Simulation summary

According to optB88-vdW, La_Ba in cubic barium lutetium tantalate (#225) (1 out of 8) (remark: doubtful: it includes the strain energy of another functional's geometry) has a substitutional energy of 1.19 eV.

At the HSE06 level, Se_N in tetragonal Hf5BN4 (#87) (1 out of 12) (remark: doubtful: it includes the strain energy of another functional's geometry) shows a substitutional energy of 4.02 eV.

According to LDA, Fe substituting for Si (site 2 of 3) in HP2-SiS2 (P21/c) (1 in 12) (remark: doubtful: it includes the strain energy of another functional's geometry) has a substitutional energy of 2.28 eV.

At the HSE06 level, Pt_Sb in rhombohedral SnSb2Te4 (#166) (1 out of 8) (remark: doubtful: it includes the strain energy of another functional's geometry) shows a substitutional energy of 0.41 eV.

At the LDA level, Cu_Pt (next to 12 Pt) in cubic Pt7Mg (#225) (1 out of 28) (remark: doubtful: it includes the strain energy of another functional's geometry) shows a substitutional energy of 0.13 eV.

According to MACE-MPA-0 (machine-learned potential), N_S (site 5 of 6) in triclinic MoW2S6 (#1) (1 out of 24) (remark: doubtful: it includes the strain energy of another functional's geometry) has a substitutional energy of 2.19 eV.

At the HSE06 level, Ge_Si (next to 5 Si, 4 Ta and 1 W) in monoclinic WTaSi4 (#12) (1 out of 24) shows a substitutional energy of 0.56 eV.

At the PBEsol level, Mn substituting for Ni in Ni2Zr2Ge3 (P21/m) (1 in 8) shows a substitutional energy of 0.67 eV.

At the r2SCAN+rVV10 level, Au_Sb in rhombohedral Sb2Se2Te (#166) (1 out of 26) shows a substitutional energy of 1.25 eV.

According to r2SCAN+D3(BJ)+SOC, Mg_Pt in L1₂-ordered AgPt3 (1 out of 24) (remark: doubtful: it includes the strain energy of another functional's geometry) has a substitutional energy of -1.72 eV.

At the r2SCAN-L level, Ti_V in orthorhombic CrVB2 (#38) (1 out of 7) (remark: doubtful: it includes the strain energy of another functional's geometry) shows a substitutional energy of -0.19 eV.

According to HSE06, Se_Si in low cristobalite (silicon(IV) oxide) (1 out of 8) has a substitutional energy of 8.56 eV.

At the PET-OMat-S (machine-learned potential) level, P substituting for As (site 1 of 3) in In2Ga4As5Sb (C2) (1 in 10) shows a substitutional energy of -0.01 eV.

At the r2SCAN level, Ni_Pd in monoclinic CuPd2Ca2 (#12) (1 out of 12) shows a substitutional energy of 1.26 eV.

According to r2SCAN+D3(BJ), Ru_Ir in hexagonal Ir3Sr5O12 (#189) (1 out of 6) (remark: doubtful: the cells may be in different spin or electronic states, so their differences needn't come from the stated change) has a substitutional energy of -1.87 eV.

According to r2SCAN, Pd_Co (5-fold site) in orthorhombic Co2YGe2 (#67) (1 out of 12) has a substitutional energy of -0.81 eV.